[optB86b-vdW] monoclinic InSbS3 [#11]: density = 4.26 g/cm3, signed distance to the hull of all other phases (positive above) = 33 meV/atom